Calculated properties

Formula; Symmetry; Case; Theory; Maximum dynamically screened moment of a d shell in the paramagnetic state [μB]; Instantaneous d-shell moment (maximum over sites) [μB]
GdCo₉Si₂; I4₁/amd; Ni incorporated on the Co sublattice (12-fold site), substituted fraction x = 1/18; PBEsol+DMFT; 0.441; 1.476
V₂PdAuS₄; P-3m1; -; PBEsol+DMFT; 0.216; 1.815